Simulation summary

orthorhombic Al$_{4}$PbO$_{7}$ [Pmn2$_{1}$, #31]
functional: DD-r2SCANH with spin-orbit coupling
difference between the lowest direct and fundamental band gaps (E$_{dir}$ − E$_{g}$) in DD-r2SCANH: 0.51 eV

Sc3MgCu4 [P4/mmm]
functional: r2SCAN
magnetization M: 0.0 Bohr magnetons per atom

cubic AlMoFe$_{2}$ [Fm-3m, #225]
functional: r2SCAN
density: 7.52 g/cc
decomposition energy ΔE$_{d}$ (compound minus competing phases): 99 meV/atom
atomization energy per atom: 4.75 eV atom⁻¹
DOS at the Fermi level: 0.54 per eV per atom

rhombohedral arsenic
functional: rev-vdW-DF2
enthalpy of formation: 0.0 eV atom⁻¹
experiment: As (γ yellow): formation enthalpy 0.153 eV/atom (298 K)